Computed values

formula & space group & system & functional & remark & result \\
\hline
wurtzite GaN & P6$_{3}$mc, hexagonal & Na$_{\mathrm{Ga}}$, charge 0, Cs but nearly C3v symmetry, local vibrational mode: the 3rd highest of 4, in a phonon gap & PBEsol at r2SCAN's lattice & its lab check passed, but had no case like this & harmonic vibrational frequency 469 cm-1 \\
bond-breaking attack by aqueous H$_{2}$O$_{2}$, whose O–O bond stays intact, on the Zr–O bond of the Zr-silicate model cluster Zr(OSiH$_{3}$)$_{2}$(OH)–OSiH$_{3}$ & - & 3 additional explicit water molecules, 1 M etchant, pathway in which the metal first binds the incoming group & PBE0-D3(BJ)/SMD//B3LYP-D4 & this method missed its lab check; includes the metal's uptake of water; the metal may hold too few waters; forms with a further bridge, which can be much lower, were left out & Gibbs free energy of association of the separated reactants into the reactant complex at 25 °C -14.5 kJ mol⁻¹; Gibbs free energy change at 25 °C from the separated reactants to transition state 1 (Zr-O bond-forming step) 9.0 kJ mol⁻¹; relative Gibbs energy of intermediate 1 (bond intact, new group other than H2O on the metal center, 25 °C, separated reactants = 0) -9.5 kJ mol⁻¹; Gibbs energy ΔG at 25 °C of transition state 2 (2 hydrogen transfers) referenced to infinitely separated reactants 7.6 kJ mol⁻¹; ΔG of the second intermediate vs. separated reactants (bond intact, new ligand other than H2O on the metal, 25 °C) -8.5 kJ mol⁻¹; Gibbs energy ΔG of transition state 3 (involving 2 hydrogen transfers) at 25 °C referenced to the reactants at infinite separation -2.1 kJ mol⁻¹ \\
c-BN & - & nearest-neighbor Si$_{\mathrm{B}}$–Si$_{\mathrm{B}}$ pair, charge +1, spin 1/2, about C2v symmetry, nucleus: Si with 4 N at 1.70 to 1.73 Å, part of the defect and with the most spin, mean of 2 alike & HSE06 & the isotropic part lacks core polarization & isotropic ²⁹Si hyperfine parameter A$_{iso}$ -61.3 MHz; b(²⁹Si) (A∥ = a + 2b) -23.6 MHz \\
Ru(0001), with a quarter layer of O in hcp hollows (2×2) & - & N atom (in C8H20N2Si; bonded to H, C and Si) of reacted SiH2(NHtBu)2 (split into C8H20N2Si (on O and Ru) and 2 × H (on Ru)), coverage 0.57 per nm² & RPBE ΔSCF on r2SCAN+rVV10 geometries & its lab check passed, but had no case like this; other products may be lower & BE(N 1s) relative to the Fermi edge with single-line experimental calibration 397.68 eV \\
hydrogen interstitial near the heterointerface of an amorphous HfO$_{2}$ film on amorphous SiO$_{2}$ & - & depth of 3.4 Å in amorphous SiO$_{2}$ from interface 1, 1 O neighbor(s) in charge state +1, 1 Si neighbor(s) in charge state -1 & HSE06 & one site in one model; this method missed its lab check & U_eff = E(q+1) + E(q−1) − 2E(q) at q = 0 -3.24 eV \\
decomposition of adsorbed AlF to Al and F adatoms over aluminum-terminated NiAl(100) & - & - & r2SCAN+rVV10//rev-vdW-DF2 & the same calculation in rev-vdW-DF2 missed its lab check & forward activation barrier from the adsorbed reactant 0.63 eV; transition-state level on the energy profile, with the gas-phase reactant as zero -2.25 eV \\
OH on Se's site in free-standing monolayer WSe2 (2H) under 2% biaxial compression & - & - & rev-vdW-DF2 & a lower bound, as the guest's own compounds aren't counted; not checked against measurements & ΔH$_{f}$ of the neutral defect, W-rich, O referenced to O$_{2}$ gas and H to H$_{2}$ gas -1.40 eV; ΔH$_{f}$ of the neutral defect, Se-rich, O referenced to O$_{2}$ gas and H to H$_{2}$ gas -0.68 eV \\
Si-I & - & W$_{\mathrm{Si}}$, charge state -1, 1 unpaired electron & HSE06 (partly with r2SCAN force constants) + T-matrix & not checked against measurements; leaves out scattering by the defect's spin or reorientation; from a small supercell, whose images affect the defect strongly; the force constants are rough & lowest resonance frequency of phonon scattering from scattering phase shifts, sharp and broad resonances alike 2.2 THz \\
model structure 2 for the SiO$_{2}$-on-Si(001) system & - & Si atom (bonded to 1 O at 1.68 Å and 3 Si at 2.36 to 2.38 Å; 1.9 Å from the defect's centre; 2.6 Å into the Si from the interface) at a regular Si-Si bond with added Cl (charge 0; spin moment 1 μB; 1.0 Å into the Si from the interface) in a stack & HSE06 & one small model of the interface; the named bond stays whole, and another breaks & Si IAO charge (ground state) 0.47 e \\
third transition state in the aqueous cleavage of the Si-O bond of SiF3-OAl(OH)2(H2O) (a cluster model of a silicate of Al) by HF with H3O⁺ & - & 3 further explicit waters, etchant at 1 mol/L, its parts already together, associative path; at this point: Si-O forms & ωB97M-V/SMD//B3LYP-D4 & - & Wiberg bond index of the Si–O bond to the leaving group 0.57; IAO-derived charge of the silicon center 2.06 e; partial charge on the leaving oxygen from intrinsic atomic orbital analysis -0.83 e; Wiberg bond index of the forming Si–O bond 0.05 \\
dissociation of adsorbed HCOOH into adsorbed COOH and H on PF$_{3}$-precovered Ir(111) (2.9 PF$_{3}$ per nm²) & - & supercell area of 1.03 nm² & rev-vdW-DF2 & not checked against measurements & reaction energy with each species adsorbed separately -0.72 eV \\
SiHCl$_{3}$/C54-TiSi$_{2}$(111) (Si termination, F precoverage 13.2 nm⁻²) & - & supercell area of 1.36 nm² & optB88-vdW//rev-vdW-DF2 & the same calculation in rev-vdW-DF2 missed its lab check on clean surfaces; the surface itself rearranges; the layer rearranges into a lower form than its reference; the search may have missed a lower arrangement of the layer; may include a further rebuilding of the surface; the layer is metastable & binding energy to the surface (negative if bound) -0.55 eV \\
interstitial O near the interface of HfO2 on Ge(001) & - & 0.5 Å into the Ge from interface 1, the upper (001) face of Ge against HfO2, bonded to 2 Ge at charge +2, bonded to 1 Ge + 1 Hf at charge -2 & TASK & one site in one model; shallow levels aren't counted; includes a wider rearrangement of the stack; the defect moves or rebonds away from this site; its depth differs with its charge & preferred charge state for a Fermi level at the Ge valence-band edge 2 e; stable charge state at the Ge CBM -2 e \\
ordered GeSe$_{0.75}$S$_{0.25}$ & P$\bar{1}$, triclinic & O$_{\mathrm{i}}$, atomically ordered alloy, growth limit most favourable to defect formation, oxygen chemical potential of -2.85 eV measured from the element & r2SCAN+rVV10 with HSE06 band edges & a lower state may be missing; not checked against measurements & E$_{f}$(q = 0, E$_{F}$ = E$_{VBM}$) 1.36 eV; E$_{f}$(q = -1, E$_{F}$ = E$_{VBM}$) 2.61 eV; E$_{f}$(q = -2, E$_{F}$ = E$_{VBM}$) 3.24 eV; formation energy ΔE$_{f}$ with the Fermi level at the center of the bandgap 1.36 eV \\
Al(CH3CH(CH2)CH3)3 adsorbed on Al-terminated RuAl(100) precovered with 1.9 acac per nm² & - & 1.61 nm² cell, acac: acetylacetonate & rev-vdW-DF2 & - & adsorbate net charge from Bader charge analysis -0.09 e; adsorbate-induced work function change 1.15 eV; largest harmonic frequency of the adsorbed species 3038 cm-1 \\
dimerized Si$_{0.5}$Ge$_{0.5}$(100) (2×1) precovered with one H per dimer atom and loaded with an additional 3.3 HCl per nm² & - & recoil ejection of H from the surface, one trajectory with 3.337 eV imparted along the outward normal to H lying 2.10 Å below the uppermost atom and held to the surface by 1 H-Ge bond, 1.22 nm² surface cell at 0 K & r2SCAN molecular dynamics & - & restoring force on H at 2.26 fs 2.71 eV/Å; restoring force on H at 5.26 fs 2.21 eV/Å; restoring force on H at 9.77 fs 0.69 eV/Å; restoring force on H at 16.15 fs 0.27 eV/Å; restoring force on H at 24.37 fs 0.10 eV/Å \\